Computed values

## V$_8$Co (I4/mmm), (211) face
DFT-r2SCAN results
work function: 4.1 eV

## ScZr$_6$N$_8$ (Fm$\bar{3}$m)
DFT-r2SCAN results
shear modulus: 169 GPa
Young's modulus: 411 GPa

## RbLiPbO$_3$ (P2$_1$/m)
r2SCAN+rVV10 results
volume: 15 Å³ per atom

## LiI (Fm$\bar{3}$m)
DFT-r2SCAN results
density: 4.08 g/cm³
energy above competing phases: 23 meV/atom
cohesive energy: 2.78 eV/atom
experimental value: density 4.061 g/cm³ (NaCl structure, 298 K, X-ray density, X-ray diffraction), cohesive energy 2.8 eV per atom (from formation heats)

## ZrCu$_5$ (F$\bar{4}$3m)
DFT-r2SCAN results
shear modulus: 66 GPa
Young's modulus: 173 GPa

## GeO (P2$_1$2$_1$2$_1$)
DFT-HSE06 results
calculated band gap: 1.6 eV

## Ta$_2$Mn (I4/mmm)
DFT-r2SCAN results
density: 14.89 g/cm³
energy above competing phases: 18 meV/atom
cohesive energy: 6.45 eV/atom
states at Fermi level: 0.35 per eV per atom

## BaBe2(PO4)2 (P-3m1)
DFT-r2SCAN results
density: 3.48 g/cm³
energy above competing phases: -57 meV/atom
cohesive energy: 5.94 eV/atom
experimental value: BaBe2(PO4)2 (minjiangite, P6/mmm): density 3.49 g/cm³ (single crystal, calculated from X-ray cell)

## V$_2$B (I4/mcm)
DFT-r2SCAN results
volume: 10 Å³ per atom

## perovskite KUO$_3$, (110) face
DFT-r2SCAN results
surface energy: 1.0 J/m²

## ThSi (Pnma), (211) face
DFT-r2SCAN results
surface energy: 1.3 J/m²

## ThNi$_5$P$_2$ (Immm)
DFT-r2SCAN results
bulk modulus: 184 GPa

## Mn$_3$Co$_4$Ga (R$\bar{3}$m)
DFT-r2SCAN results
energy of formation: -0.2 eV per atom

## Y3Ni4As4 (Immm)
DFT-r2SCAN results
volume: 17 Å³ per atom

## Tc$_2$Si (I4/mmm)
DFT-r2SCAN results
bulk modulus: 298 GPa

## Sc$_2$MoO$_4$(TeO$_3$)$_2$ (P2$_1$/c)
DFT-r2SCAN results
shear modulus: 29 GPa
Young's modulus: 72 GPa

## InGaSeS$_2$ (Cmc2$_1$)
r2SCAN+rVV10 results
volume: 23 Å³ per atom

## RuIrO$_4$ (Cmmm)
DFT-r2SCAN results
energy of formation: -1.1 eV per atom

## CaPb$_2$Sb$_2$ (R$\bar{3}$m), (0001) face
r2SCAN+rVV10 results
surface energy: 0.3 J/m²

## Au3K2RbSb2 (R-3m)
r2SCAN+rVV10 results
density: 6.88 g/cm³
energy above competing phases: -13 meV/atom
cohesive energy: 2.98 eV/atom

## Cd2ZnSe3 (Imm2)
a photovoltaic cell's simulation (drift-diffusion, with HSE06's gap and AMSET on r2SCAN's bands) results
cell efficiency under the lamp: 25.6 %
fill factor under the lamp: 76 %
short-circuit current per watt under the lamp: 460 mA/W
open-circuit voltage under the lamp: 0.73 V

## CrTa$_2$S$_6$ (C2/m)
DFT-r2SCAN results
remark: the magnetic order is undecided
net moment: 0.3 μB per atom

## anti-Ruddlesden–Popper Ca$_4$As$_2$O (I4/mmm)
diffusion Monte Carlo on cohesion (with LDA's fixed nodes, against r2SCAN) results
correction by diffusion Monte Carlo to the cohesive energy: -0.22 eV per atom

## Au$_2$Bi (Fd$\bar{3}$m), (211) face
r2SCAN+D4 results
surface energy: 0.9 J/m²

## Li$_2$ZnGeO$_4$ (Pc)
DFT-r2SCAN results
shear modulus: 45 GPa
Young's modulus: 117 GPa

## 8H-SiC (P63mc)
derived from r2SCAN and from the RPA on formation and cohesion (on r2SCAN's orbitals) results
disagreement between the RPA's formation energy and the functional's: 0.05 eV per atom

## Mn$_5$Ge$_3$ (P6$_3$/mcm)
DFT-r2SCAN results
volume: 14 Å³ per atom

## NbTe$_5$ (Cmcm)
rev-vdW-DF2 results
energy of formation: -0.2 eV per atom

## Ba$_3$SrSb$_2$O$_9$ (P$\bar{1}$)
diffusion Monte Carlo on cohesion (with LDA's fixed nodes, against r2SCAN) results
correction by diffusion Monte Carlo to the cohesive energy: 0.02 eV per atom

## ZrFe$_6$Ga$_6$ (Immm)
DFT-r2SCAN results
energy of formation: -0.3 eV per atom

## LiSrAs (Pnma), (001) face
DFT-r2SCAN results
surface energy: 0.7 J/m²

## Cr$_5$Ga (P$\bar{3}$m1), (10$\bar{1}$3) face
DFT-r2SCAN results
work function: 4.0 eV